Within DFT-HSE06, the F-decorated dangling bond on an As atom bonded to two Ga and one In near the interface between Al2O3 and the In0.5Ga0.5As(110) substrate (d = 1.0 Å from interface 2 into In0.5Ga0.5As, lower In0.5Ga0.5As(110)/Al2O3 interface) (remark: one site in one model; the site was built around H, so may be tight; a lower structure may be missing; the passivant also bonds to other atoms; not checked against measurements) is found to have a binding energy (positive if bound) relative to interstitial F 8.0 Å into the In0.5Ga0.5As (Fermi level at the VBM of In0.5Ga0.5As) of 0.70 eV and a binding energy (positive if bound) relative to interstitial F 8.0 Å into the In0.5Ga0.5As (Fermi level at mid-gap of In0.5Ga0.5As) of 0.18 eV.